Computed values

## amorphous InGaZnO4 (cooled at 270 K/ps), Ga atom (bonded to 4 O; 3.92 Å from the defect) at an O vacancy holding one H (charge -1; as H on metal; the missing O was bonded to 1 In, 1 Ga and 2 Zn; nearest metals Zn at 1.8 Å, In at 2.0 Å, Ga at 2.2 Å, Zn at 2.3 Å and In at 3.4 Å)
LAK on r2SCAN geometries results
remark: such values missed their lab check; a learned potential made the glass; it may ionize in a larger cell; metals trap two of the electrons, and in HSE06 such forms are almost never as stable as charge +1; includes a lasting rearrangement of the glass; the sign means little, as η is near 1
gallium-71 quadrupolar coupling C_Q: -14.5 MHz